DFT results

RPBE//rev-vdW-DF2 run on the reaction Rh(hfac)(CO)2* → Rh(CF3C(O)CC(CF3)O)(CO)2* + H* on Rh(111), hfac: hexafluoroacetylacetonate (remark: this method puts whole depositions too far uphill) finished: reaction energy relative to isolated adsorbed species, without coadsorbate interactions = 0.26 eV
r2SCAN+rVV10//rev-vdW-DF2 run on the reaction MoOCl4* → MoCl4* + O* on Mo(321) (remark: this method puts whole depositions too far uphill) finished: reaction energy relative to isolated adsorbed species, without coadsorbate interactions = -0.71 eV
r2SCAN+rVV10//rev-vdW-DF2 run on reaction of Ru(acac)2* with O* to form Ru(CH3C(O)CHC(CH2)O)(acac)* and OH* on the Ru(10-11) surface, acac: acetylacetonate (remark: this method puts whole depositions too far uphill) finished: reaction energy relative to isolated adsorbed species, without coadsorbate interactions = -0.34 eV
rev-vdW-DF2//r2SCAN+rVV10 run on amorphous Al2O3 with 7.2 OH per nm², reaction ZnEt2 → ZnEt* + Et* (ZnEt2 = diethylzinc), 1.11 nm² cell (remark: not checked against measurements; one patch of a glass that a learned potential made; other bonds change too; the product is barely a minimum; the slab has a lower form) finished: ΔE, separated reactants → adsorbed products = 0.40 eV
RPBE//rev-vdW-DF2 run on CNH* dissociation into NH* and C* on Cu(111) (remark: not checked against measurements) finished: reaction energy relative to isolated adsorbed species, without coadsorbate interactions = 2.21 eV
optB88-vdW//rev-vdW-DF2 run on decomposition of adsorbed SiI3N(C(CH3)(NCH3))(CH3) to adsorbed SiI2N(C(CH3)(NCH3))(CH3) and adsorbed I over the Co/Si-terminated (100) surface of CoSi (remark: not checked against measurements; a lower, chelated state may have been missed) finished: reaction energy relative to isolated adsorbed species, without coadsorbate interactions = -1.69 eV
optB88-vdW//rev-vdW-DF2 run on formation of iPr-amd* and SiH* from SiHN(C(CH3)(NCH(CH3)2))(CH(CH3)2)* on the NiSi2(111) surface terminated by Si atoms, iPr-amd: N,N'-diisopropylacetamidinate (remark: not checked against measurements) finished: reaction energy relative to isolated adsorbed species, without coadsorbate interactions = -0.10 eV
rev-vdW-DF2 run on the reaction SiF4* → SiF3* + F* on Ir(211) (remark: not checked against measurements) finished: reaction energy relative to isolated adsorbed species, without coadsorbate interactions = -0.21 eV